* SiO₂ on 4H-SiC(0001) and (000-1), Si atom (bonded to 3 C at 1.94 to 1.96 Å and 1 Si at 2.59 Å; 1.6 Å from the defect's centre; 0.5 Å into the 4H-SiC from the interface at the Si face (0001) of 4H-SiC) at an O vacancy with added F (charge -1; 0.8 Å into the amorphous SiO2 from the interface at the Si face (0001) of 4H-SiC) in a stack: r²SCAN ΔSCF on HSE06 geometries (remark: atoms' shifts narrowly missed their lab check; one small model of the interface; the passivant doesn't stay bonded at the defect; the frozen core made Si's shifts 12% too large in test molecules) Si 2p binding energy shift with respect to the average in the interior of defect-free 4H-SiC -0.36 eV